Simulation summary

When a sheet of SnS2 (+1.2% biaxial strain in its plane) is calculated with r²SCAN, the lowest optical phonon frequency at Γ (imaginary shown as negative) is 197.5 cm-1.
When Ga2BNAs2 [P3m1] is calculated with PET-OMat-S (machine-learned potential), the lowest optical phonon frequency at Γ (imaginary shown as negative) is 47.67 cm-1.
When BaIn2SnO6 [R-3] is calculated with GGA-PBEsol, the lowest optical phonon frequency at Γ (imaginary shown as negative) is 71.13 cm-1, the average high-frequency dielectric constant is 3.681, the n_∞ (orientational average) is 1.919 and the birefringence (n_e − n_o) is -0.183.
When YAlCl6 [C2] is calculated with PET-OMat-S+D3(BJ) (machine-learned potential), the lowest optical phonon frequency at Γ (imaginary shown as negative) is 57.64 cm-1.
When CClN [I4mm] is calculated with r²SCAN+D3(BJ), the lowest optical phonon frequency at Γ (imaginary shown as negative) is 123.6 cm-1.
When Cu2Mo2O7 [P-1] is calculated with HSE, the lowest optical phonon frequency at Γ (imaginary shown as negative) is 36.41 cm-1.
We ran PET-OMat-S (machine-learned potential) on SrCaNI [P63mc] and found that its lowest optical phonon frequency at Γ (imaginary shown as negative) is 44.83 cm-1.
We ran MACE-MPA-0 (machine-learned potential) on Nb4B2PtSe [P-6m2] and found that its lowest optical phonon frequency at Γ (imaginary shown as negative) is 53.76 cm-1.
When Ag6Cu [R-3] is calculated with MACE-MPA-0 (machine-learned potential), the lowest optical phonon frequency at Γ (imaginary shown as negative) is 78.65 cm-1.
We ran EAM (force field) on Ti2MoNi [P4/mmm] and found that its lowest optical phonon frequency at Γ (imaginary shown as negative) is 151.4 cm-1.
When VCo2 [Immm] is calculated with GGA-PBEsol, the lowest optical phonon frequency at Γ (imaginary shown as negative) is 161.8 cm-1.
When MnAl6Pb2 [P-62m] is calculated with GGA-PBEsol, the lowest optical phonon frequency at Γ (imaginary shown as negative) is 43.26 cm-1.
We ran MACE-MPA-0 (machine-learned potential) on ZrTa3O6 [R-3] and found that its lowest optical phonon frequency at Γ (imaginary shown as negative) is 55.09 cm-1.
When trigonal selenium [P3121] (+4.5% uniaxial strain along [11-20], other dimensions held) is calculated with rev-vdW-DF2, the lowest optical phonon frequency at Γ (imaginary shown as negative) is 112.7 cm-1.
When C28H26N4S4 [P-1] (at 4.5 GPa) is calculated with rVV10 (remark: doubtful: the cell isn't fully relaxed), the lowest optical phonon frequency at Γ (imaginary shown as negative) is 51.69 cm-1.
We ran HISS on V2RhNi [P4/mmm] and found that its lowest optical phonon frequency at Γ (imaginary shown as negative) is 113.3 cm-1.
We ran rVV10 on C10H22MnN4O16P4 [P-1] (at 2.5 GPa) and found that its lowest optical phonon frequency at Γ (imaginary shown as negative) is 63.95 cm-1.
When Ba4SbAsBr2 [I-4m2] is calculated with PET-OMat-S (machine-learned potential), the lowest optical phonon frequency at Γ (imaginary shown as negative) is 37.51 cm-1.
We ran PET-OMat-S (machine-learned potential) on TaNb2Al12 [Cm] and found that its lowest optical phonon frequency at Γ (imaginary shown as negative) is 62.71 cm-1.
When La2Cu4P3 [I-4m2] is calculated with GGA-PBEsol, the lowest optical phonon frequency at Γ (imaginary shown as negative) is 48.01 cm-1.
We ran CHGNet 0.3.0 (machine-learned potential) on L10 NiFe [P4/mmm] and found that its lowest optical phonon frequency at Γ (imaginary shown as negative) is 129.2 cm-1.
When Fr2NaLiSe2 [P-4m2] is calculated with PET-MAD-S 1.6 (machine-learned potential), the lowest optical phonon frequency at Γ (imaginary shown as negative) is 37.16 cm-1.
When TiPdPb [F-43m] is calculated with MACE-MPA-0 (machine-learned potential), the lowest optical phonon frequency at Γ (imaginary shown as negative) is 121.2 cm-1.
When Ni5In2Sn [I4/mmm] is calculated with PET-OMat-S (machine-learned potential), the lowest optical phonon frequency at Γ (imaginary shown as negative) is -63.53 cm-1.
When Ba4Ga [I4/m] is calculated with GGA-PBEsol, the lowest optical phonon frequency at Γ (imaginary shown as negative) is 47.00 cm-1.
We ran MACE-MPA-0 (machine-learned potential) on ZrVMoN3 [I4mm] and found that its lowest optical phonon frequency at Γ (imaginary shown as negative) is 80.47 cm-1.
When P2S3 [Pnma] is calculated with PET-OMat-S+D3(BJ) (machine-learned potential), the lowest optical phonon frequency at Γ (imaginary shown as negative) is -65.10 cm-1.
We ran MACE-MPA-0 (machine-learned potential) on TiTaMoCo [F-43m] and found that its lowest optical phonon frequency at Γ (imaginary shown as negative) is 157.4 cm-1.
We ran SevenNet-0+D3(BJ) (machine-learned potential) on MgCdPb2O4 [Pmm2] (remark: doubtful: it relaxed to a cell whose proportions differ from the given one's by over 8%) and found that its lowest optical phonon frequency at Γ (imaginary shown as negative) is 53.41 cm-1.
We ran PET-OMat-S (machine-learned potential) on Mo2Ru7Co [P3m1] and found that its lowest optical phonon frequency at Γ (imaginary shown as negative) is 44.56 cm-1.
When Ta3Ag2 [I4/mmm] is calculated with GGA-PBEsol, the lowest optical phonon frequency at Γ (imaginary shown as negative) is 101.1 cm-1.
We ran GGA-PBEsol on IrAuCd2In2 [P4/mmm] and found that its lowest optical phonon frequency at Γ (imaginary shown as negative) is 16.66 cm-1.